Relaxed structures from a DFT study of atomic I adsorbed on Ni-terminated δ-Ni2Si(100) (axes b < a < c) precovered with 2.9 CH2CHCH2 per nm²

They can include metastable forms and reference structures, such as a clean host or a free molecule. Learned potentials proposed many of the starting structures, and made any amorphous part.

A slab (C9H15INi48Si24), relaxed in rev-vdW-DF2 with the first 32 atoms held:
97
Lattice="10.2355 0 0 -0.551 10.2207 0 0 0 22.5" pbc="T T F"
Ni 0.311 1.679 6
Ni 7.85 4.234 6
Ni 5.154 6.789 6
Ni 2.457 9.344 6
Ni 4.737 0.949 6.646
Ni 2.041 3.504 6.646
Ni 9.58 6.059 6.646
Ni 6.883 8.614 6.646
Si 9.008 0.055 6.872
Si 6.311 2.61 6.872
Si 3.615 5.165 6.872
Si 0.918 7.72 6.872
Si 2.542 1.332 7.232
Si -0.155 3.887 7.232
Si 7.384 6.443 7.232
Si 4.687 8.998 7.232
Ni 8.507 2.226 7.459
Ni 5.81 4.782 7.459
Ni 3.114 7.337 7.459
Ni 0.417 9.892 7.459
Ni 6.777 0.401 8.104
Ni 4.081 2.956 8.104
Ni 1.384 5.511 8.104
Ni 8.923 8.067 8.104
Ni 0.762 2.154 8.508
Ni 8.3 4.709 8.508
Ni 5.604 7.264 8.508
Ni 2.907 9.819 8.508
Ni 9.268 0.329 9.154
Ni 6.571 2.884 9.154
Ni 3.874 5.439 9.154
Ni 1.178 7.994 9.154
Si 4.981 1.22 9.346
Si 2.294 3.755 9.315
Si 9.822 6.325 9.302
Si 7.142 8.876 9.34
Si 8.751 2.487 9.747
Si 6.054 5.04 9.746
Si 3.369 7.612 9.739
Si 0.655 10.148 9.758
Ni 0.097 4.15 9.907
Ni 4.953 9.278 9.92
Ni 2.761 1.564 10.007
Ni 7.615 6.68 9.977
Ni 4.468 3.371 10.525
Ni 1.835 5.993 10.542
Ni 9.323 8.485 10.538
Ni 7.241 0.877 10.613
Ni 7.952 4.251 11.048
Ni 5.15 6.916 11.041
Ni 0.282 1.784 11.081
Ni 2.575 9.353 11.055
Ni 9.589 6.066 11.542
Ni 4.739 0.973 11.609
Ni 2.039 3.495 11.56
Ni 6.922 8.587 11.593
Si 6.29 2.605 12.023
Ni 5.809 4.813 12.04
Si 3.576 5.192 11.982
Si 0.944 7.696 12.004
Si 9 0.033 12.058
Ni 0.443 9.904 12.075
Si -0.132 3.922 12.246
Si 4.735 9.031 12.267
Si 2.561 1.329 12.411
Si 7.396 6.435 12.373
Ni 8.476 2.254 12.545
Ni 3.157 7.38 12.541
Ni 4.14 3.144 12.928
Ni 1.416 5.549 12.94
Ni 9.081 8.106 12.948
Ni 6.816 0.389 12.997
C 7.37 6.315 14.335
C 2.584 1.358 14.389
C 8.061 2.366 14.548
C 8.728 6.847 14.642
H 3.306 0.592 14.71
C 3.009 2.76 14.667
H 7.227 3.052 14.732
H 2.201 3.497 14.695
H 7.219 5.28 14.674
H 9.542 6.116 14.653
H 6.55 6.956 14.694
C 7.831 0.964 14.799
H 1.584 1.124 14.784
H 8.749 0.382 14.905
H 9.024 2.749 14.909
C 6.607 0.28 14.991
C 4.292 3.204 14.975
I 2.504 6.718 14.969
C 9.002 8.156 15.013
H 5.696 0.816 15.255
H 5.079 2.51 15.265
H 4.424 4.242 15.293
H 8.176 8.799 15.315
H -0.238 8.417 15.378
H 6.095 9.473 15.361

A slab (C9H15INi48Si24), relaxed in rev-vdW-DF2 with the first 32 atoms held:
97
Lattice="10.2355 0 0 -0.551 10.2207 0 0 0 22.5" pbc="T T F"
Ni 0.311 1.679 6
Ni 7.85 4.234 6
Ni 5.154 6.789 6
Ni 2.457 9.344 6
Ni 4.737 0.949 6.646
Ni 2.041 3.504 6.646
Ni 9.58 6.059 6.646
Ni 6.883 8.614 6.646
Si 9.008 0.055 6.872
Si 6.311 2.61 6.872
Si 3.615 5.165 6.872
Si 0.918 7.72 6.872
Si 2.542 1.332 7.232
Si -0.155 3.887 7.232
Si 7.384 6.443 7.232
Si 4.687 8.998 7.232
Ni 8.507 2.226 7.459
Ni 5.81 4.782 7.459
Ni 3.114 7.337 7.459
Ni 0.417 9.892 7.459
Ni 6.777 0.401 8.104
Ni 4.081 2.956 8.104
Ni 1.384 5.511 8.104
Ni 8.923 8.067 8.104
Ni 0.762 2.154 8.508
Ni 8.3 4.709 8.508
Ni 5.604 7.264 8.508
Ni 2.907 9.819 8.508
Ni 9.268 0.329 9.154
Ni 6.571 2.884 9.154
Ni 3.874 5.439 9.154
Ni 1.178 7.994 9.154
Si 9.833 6.324 9.244
Si 4.989 1.225 9.34
Si 2.304 3.77 9.334
Si 7.14 8.884 9.306
Si 8.739 2.473 9.753
Si 6.061 5.034 9.752
Si 3.345 7.584 9.776
Si 0.665 10.156 9.766
Ni 2.789 1.597 9.945
Ni 0.08 4.123 9.885
Ni 7.626 6.7 9.884
Ni 4.93 9.254 9.908
Ni 7.209 0.861 10.6
Ni 4.528 3.461 10.611
Ni 1.78 5.926 10.563
Ni 9.389 8.531 10.58
Ni 5.199 6.785 11.042
Ni 2.48 9.418 11.037
Ni 0.277 1.675 11.067
Ni 7.813 4.161 11.115
Ni 9.529 5.994 11.425
Ni 6.89 8.566 11.532
Ni 4.734 0.943 11.583
Ni 1.977 3.462 11.568
Si 3.498 5.113 12.047
Si 0.89 7.666 11.984
Si 8.436 10.193 11.971
Si 6.262 2.566 12.053
Si 10.013 3.821 12.177
Si 7.343 6.378 12.176
Ni 3.104 7.322 12.191
Si 4.686 8.984 12.22
Si 2.547 1.331 12.3
Ni 0.397 9.851 12.423
Ni 5.758 4.774 12.515
Ni 8.451 2.127 12.556
Ni 8.944 7.818 12.941
Ni 6.78 0.294 13.001
Ni 4.057 2.96 12.99
Ni 1.234 5.499 12.956
C 5.799 4.87 14.531
C 8.06 1.673 14.58
C 9.249 6.791 14.626
C 4.484 4.303 14.724
H 3.674 5.039 14.745
C 7.676 0.302 14.83
H 9.114 1.89 14.815
H 5.879 5.932 14.79
H 8.546 5.962 14.784
C 0.413 6.38 14.783
I 1.429 0.039 14.9
H 7.356 2.439 14.921
H 6.652 4.279 14.884
C 0.84 5.051 14.918
H 7.949 9.803 14.9
C 5.809 10.036 14.947
C 4.146 2.962 15.004
H 0.1 4.255 15.041
H 1.128 7.183 14.996
H 5.521 0.467 15.196
H 5.666 8.983 15.195
H 4.935 2.274 15.316
H 8.995 7.656 15.267
H 3.151 2.737 15.393
H 1.815 4.846 15.364

A slab (C9H15INi48Si24), relaxed in rev-vdW-DF2 with the first 32 atoms held:
97
Lattice="10.2355 0 0 -0.551 10.2207 0 0 0 22.5" pbc="T T F"
Ni 0.311 1.679 6
Ni 7.85 4.234 6
Ni 5.154 6.789 6
Ni 2.457 9.344 6
Ni 4.737 0.949 6.646
Ni 2.041 3.504 6.646
Ni 9.58 6.059 6.646
Ni 6.883 8.614 6.646
Si 9.008 0.055 6.872
Si 6.311 2.61 6.872
Si 3.615 5.165 6.872
Si 0.918 7.72 6.872
Si 2.542 1.332 7.232
Si -0.155 3.887 7.232
Si 7.384 6.443 7.232
Si 4.687 8.998 7.232
Ni 8.507 2.226 7.459
Ni 5.81 4.782 7.459
Ni 3.114 7.337 7.459
Ni 0.417 9.892 7.459
Ni 6.777 0.401 8.104
Ni 4.081 2.956 8.104
Ni 1.384 5.511 8.104
Ni 8.923 8.067 8.104
Ni 0.762 2.154 8.508
Ni 8.3 4.709 8.508
Ni 5.604 7.264 8.508
Ni 2.907 9.819 8.508
Ni 9.268 0.329 9.154
Ni 6.571 2.884 9.154
Ni 3.874 5.439 9.154
Ni 1.178 7.994 9.154
Si 4.984 1.22 9.347
Si 2.295 3.766 9.321
Si 9.827 6.327 9.328
Si 7.139 8.873 9.331
Si 8.751 2.49 9.746
Si 6.046 5.031 9.762
Si 3.367 7.603 9.761
Si 0.658 10.142 9.756
Ni 0.096 4.154 9.913
Ni 4.949 9.274 9.924
Ni 2.766 1.574 9.973
Ni 7.612 6.677 9.974
Ni 4.469 3.364 10.54
Ni 9.319 8.469 10.532
Ni 7.231 0.896 10.619
Ni 1.84 5.993 10.561
Ni 0.32 1.774 11.027
Ni 7.938 4.248 11.039
Ni 5.162 6.885 11.045
Ni 2.559 9.355 11.044
Ni 4.713 0.948 11.597
Ni 2.042 3.514 11.569
Ni 9.57 6.062 11.581
Ni 6.89 8.592 11.575
Si 8.986 0.036 11.988
Si 6.29 2.575 12.069
Ni 5.796 4.773 12.075
Si 3.577 5.149 12.077
Si 0.907 7.678 12.066
Ni 0.421 9.882 12.066
Si -0.122 3.931 12.257
Si 4.732 9.035 12.276
Si 2.484 1.363 12.351
Si 7.383 6.416 12.371
Ni 8.532 2.248 12.508
Ni 3.148 7.374 12.486
Ni 4.152 3.012 12.948
Ni 8.988 8.16 12.932
Ni 6.813 0.427 13.019
Ni 1.418 5.548 12.976
C 2.239 1.301 14.302
C 7.304 6.33 14.333
H 1.402 1.971 14.545
C 8.549 2.345 14.52
H 2.065 0.286 14.687
H 4.349 1.083 14.747
C 3.573 1.843 14.667
H 7.917 5.473 14.651
H 6.267 6.221 14.686
C 7.91 7.645 14.688
H 8.85 0.229 14.826
C 8.076 0.999 14.751
H 9.58 2.537 14.834
H 7.858 3.149 14.809
H 7.203 8.464 14.828
I 2.628 6.786 14.944
C 6.742 0.648 15.036
C 3.868 3.162 14.988
C 9.256 7.845 14.962
H -0.308 6.992 15.079
H 3.071 3.888 15.154
H 6.066 1.463 15.3
H 4.841 3.416 15.418
H 9.604 8.782 15.402
H 5.973 9.913 15.519

A slab (C9H15INi48Si24), relaxed in rev-vdW-DF2 with the first 32 atoms held:
97
Lattice="10.2355 0 0 -0.551 10.2207 0 0 0 22.5" pbc="T T F"
Ni 0.311 1.679 6
Ni 7.85 4.234 6
Ni 5.154 6.789 6
Ni 2.457 9.344 6
Ni 4.737 0.949 6.646
Ni 2.041 3.504 6.646
Ni 9.58 6.059 6.646
Ni 6.883 8.614 6.646
Si 9.008 0.055 6.872
Si 6.311 2.61 6.872
Si 3.615 5.165 6.872
Si 0.918 7.72 6.872
Si 2.542 1.332 7.232
Si -0.155 3.887 7.232
Si 7.384 6.443 7.232
Si 4.687 8.998 7.232
Ni 8.507 2.226 7.459
Ni 5.81 4.782 7.459
Ni 3.114 7.337 7.459
Ni 0.417 9.892 7.459
Ni 6.777 0.401 8.104
Ni 4.081 2.956 8.104
Ni 1.384 5.511 8.104
Ni 8.923 8.067 8.104
Ni 0.762 2.154 8.508
Ni 8.3 4.709 8.508
Ni 5.604 7.264 8.508
Ni 2.907 9.819 8.508
Ni 9.268 0.329 9.154
Ni 6.571 2.884 9.154
Ni 3.874 5.439 9.154
Ni 1.178 7.994 9.154
Si 9.829 6.326 9.249
Si 4.998 1.209 9.345
Si 2.303 3.77 9.33
Si 7.133 8.887 9.335
Si 6.048 5.045 9.735
Si 8.737 2.472 9.789
Si 3.35 7.584 9.761
Si 0.668 10.148 9.757
Ni 2.8 1.601 9.919
Ni 0.075 4.122 9.892
Ni 7.631 6.708 9.897
Ni 4.925 9.235 9.976
Ni 1.768 5.896 10.543
Ni 7.201 0.824 10.562
Ni 4.547 3.437 10.619
Ni 9.35 8.587 10.607
Ni 0.398 1.684 11.027
Ni 2.481 9.435 11.037
Ni 7.792 4.303 11.079
Ni 5.215 6.785 11.05
Ni 9.554 6.035 11.439
Ni 4.758 0.905 11.59
Ni 2.031 3.487 11.578
Ni 6.878 8.6 11.582
Si 0.883 7.709 11.945
Si 6.293 2.576 12.043
Si 3.536 5.12 12.09
Ni 3.079 7.309 12.09
Si 8.428 10.217 12.12
Ni 8.542 2.239 12.181
Si -0.147 3.9 12.203
Si 7.337 6.428 12.207
Si 2.575 1.326 12.258
Si 4.684 8.947 12.376
Ni 0.404 9.878 12.46
Ni 5.753 4.771 12.559
Ni 6.856 0.474 12.953
Ni 4.083 2.923 13
Ni 1.297 5.578 12.965
Ni 8.951 7.843 12.975
C 4.686 8.831 14.346
C 5.515 4.77 14.579
C 9.262 6.784 14.646
H 5.285 7.946 14.611
H 3.66 8.742 14.733
C 5.331 10.12 14.725
C 5.103 3.404 14.828
H 4.78 5.548 14.819
H 8.669 5.867 14.76
C 0.464 6.565 14.784
I 1.062 0.135 14.947
C 7.242 0.085 14.95
H 5.193 0.717 14.939
H 6.526 5.012 14.928
H 1.065 7.473 14.911
H 5.924 2.692 14.96
C 3.789 2.93 15.002
C 1.107 5.338 14.981
H 7.367 9.45 15.017
H 2.967 3.625 15.171
H 0.534 4.433 15.203
H 8.894 7.592 15.304
H 7.61 1.009 15.402
H 3.625 1.926 15.396
H 2.127 5.37 15.374

A slab (C9H15Ni48Si24), relaxed in rev-vdW-DF2 with the first 32 atoms held:
96
Lattice="10.2355 0 0 -0.551 10.2207 0 0 0 22.5" pbc="T T F"
Ni 0.311 1.679 6
Ni 7.85 4.234 6
Ni 5.154 6.789 6
Ni 2.457 9.344 6
Ni 4.737 0.949 6.646
Ni 2.041 3.504 6.646
Ni 9.58 6.059 6.646
Ni 6.883 8.614 6.646
Si 9.008 0.055 6.872
Si 6.311 2.61 6.872
Si 3.615 5.165 6.872
Si 0.918 7.72 6.872
Si 2.542 1.332 7.232
Si -0.155 3.887 7.232
Si 7.384 6.443 7.232
Si 4.687 8.998 7.232
Ni 8.507 2.226 7.459
Ni 5.81 4.782 7.459
Ni 3.114 7.337 7.459
Ni 0.417 9.892 7.459
Ni 6.777 0.401 8.104
Ni 4.081 2.956 8.104
Ni 1.384 5.511 8.104
Ni 8.923 8.067 8.104
Ni 0.762 2.154 8.508
Ni 8.3 4.709 8.508
Ni 5.604 7.264 8.508
Ni 2.907 9.819 8.508
Ni 9.268 0.329 9.154
Ni 6.571 2.884 9.154
Ni 3.874 5.439 9.154
Ni 1.178 7.994 9.154
Si 4.98 1.225 9.345
Si 2.293 3.764 9.325
Si 9.83 6.326 9.314
Si 7.147 8.874 9.338
Si 8.744 2.48 9.744
Si 6.046 5.033 9.754
Si 3.359 7.601 9.774
Si 0.648 10.14 9.768
Ni 0.087 4.141 9.907
Ni 4.951 9.276 9.906
Ni 2.76 1.567 9.981
Ni 7.617 6.678 9.958
Ni 4.447 3.386 10.542
Ni 1.809 5.965 10.514
Ni 7.236 0.872 10.62
Ni 9.342 8.464 10.556
Ni 7.93 4.234 11.047
Ni 5.221 6.908 11.03
Ni 2.563 9.423 11.045
Ni 0.266 1.76 11.079
Ni 9.55 6.06 11.549
Ni 4.742 0.975 11.603
Ni 2.032 3.455 11.563
Ni 6.926 8.592 11.586
Si 6.281 2.601 12.03
Si 8.996 0.026 12.066
Ni 5.787 4.802 12.057
Si 3.548 5.155 12.113
Si 0.909 7.667 12.144
Ni 0.432 9.882 12.095
Si -0.163 3.893 12.228
Ni 3.129 7.353 12.236
Si 4.73 9.025 12.242
Si 2.554 1.31 12.398
Si 7.376 6.43 12.364
Ni 8.46 2.236 12.55
Ni 1.37 5.499 12.838
Ni 6.8 0.373 13.007
Ni 4.136 3.107 12.962
Ni 9.046 8.104 12.984
C 7.347 6.306 14.331
C 2.557 1.332 14.381
C 8.045 2.355 14.553
H 3.287 0.574 14.703
C 2.97 2.735 14.674
H 7.208 3.038 14.735
H 2.154 3.466 14.686
H 7.189 5.271 14.668
H 9.514 6.1 14.667
C 8.702 6.834 14.658
H 6.529 6.952 14.685
C 7.817 0.954 14.809
H 1.556 1.086 14.767
H 8.734 0.37 14.916
H 9.006 2.741 14.915
C 6.593 0.272 15.003
C 4.246 3.18 15.012
C 8.968 8.14 15.049
H 5.682 0.811 15.265
H 5.026 2.485 15.319
H 4.377 4.215 15.338
H -0.279 8.408 15.429
H 8.138 8.777 15.353
H 6.08 9.465 15.374
